Within SevenNet-0 (machine-learned potential), a (110)-oriented rock-salt strontium monosulfide surface (12.7 Å slab) is found to have a surface energy of 0.77 J/m².

Within DFT-PBE, a (11-20)-oriented wurtzite aluminum monophosphide surface (7.8 Å slab) is found to have a surface energy of 0.81 J/m².

Within DFT-PBE, the (111) facet of vacancy-ordered double perovskite cesium hexaiodotellurate(IV) (13.4 Å slab) is found to have an electron affinity of 4.22 eV.

CrW3O12 (Pmm2) was studied in DFT-PBE, where its energy of formation equals -1.97 eV per atom.